Computed values

InAl3PAs3 (space group Pm), -2.4% uniaxial strain along [001], other dimensions held by PBE+D4 -> computed electronic band gap 1.2 eV
rhombohedral ScIn2GaO6 (space group #146) by HSEsol -> computed electronic band gap 3.9 eV